First-principles data

compound & space group & system & functional & remark & result \\
\hline
LaAuS2 & R-3m & (10-10) surface, 7.7 Å film & DFT (r2SCAN) & - & surface energy σ 0.66 J/m^2 \\
trigonal LiMg$_2$Ni$_3$H$_9$ & P$\bar{3}$m1 & - & hybrid DFT (HSE06) & doubtful: it includes the strain energy of another functional's geometry & ΔH$_f$ -0.23 eV per atom \\